[r2SCAN] tetragonal Co3CuAl2 (P4mm), V_Cu⁰, 24-atom cell: density of states within about 0.4 eV of the Fermi level = 0.716 states/eV per atom, spin polarisation near the Fermi level = -51.41 %, net spin moment of the cell = 16.03 μB, largest spin moment on one atom = 1.656 μB
[PBEsol] tetragonal Ba2CoAgN (P4/mmm), B_N, 1 in 6: density of states within about 0.4 eV of the Fermi level = 0.550 states/eV per atom
[PBEsol] Rh4Pd, slab model of the (001) surface, about 14 Å thick ({110} on the underlying cubic axes): work function = 4.89 eV
[PBEsol] monoclinic Ba2SrPt7B2 (C2/m), B_i⁰, 36-atom cell: density of states within about 0.4 eV of the Fermi level = 0.288 states/eV per atom
[HSE06] YRhBi2 (P4/nmm), neutral Rh vacancy, 32-atom cell: density of states within about 0.4 eV of the Fermi level = 0.501 states/eV per atom
[r2SCAN] TaNi3 (P63/mmc): density of states within about 0.4 eV of the Fermi level = 0.492 states/eV per atom
[rVV10] Ag2Cu3, slab model of the (101) surface, about 8 Å thick: computed band gap = 0.00 eV
[rVV10] trigonal MgI2 (P3m1), ultrathin sheet, 1 layer: computed smallest direct gap = 3.813 eV